formula; system; method; total spin population on the In atoms [electrons]; total spin population on the Si atoms [electrons]
c-Si; In_Si–V_Si pair, -1 charge state, S = 1, nearly D3d; PBEsol on HSE06 geometries; 0.02; 1.98